Calculated properties

the gas-phase reaction [IrCl(PF3)2]2 → 2 IrCl(PF3)2 was studied in PBE0-D3(BJ) (remark: not checked against measurements), where its 298 K dissociation enthalpy equals 222.2 kJ mol⁻¹.